DFT results

ωB97M-V/SMD//B3LYP-D4 with no outer waters predicts that aqueous [Ce(C4H4O6)(H2O)6]⁺ (dodecahedral, doublet, ligand bound by 2 carboxyl O, protonated at alcohol O ×2; ligand, in any protonation state: L-tartrate) has a lowest cerium–carboxyl oxygen Wiberg bond order of 0.40, a Ce–O(ligand carboxyl) Wiberg bond order (max.) of 0.44, a minimum Ce–water Wiberg bond order of 0.29 and a largest Ce–water Wiberg bond order of 0.31.